DFT results

PBE predicts that rhombohedral Sr3Ba3Rb2 [R3m] has a formation enthalpy of 0.1 eV/atom.
PBEsol gives rhombohedral TiHf4N5 [R-3m] a formation enthalpy of -1.9 eV/atom.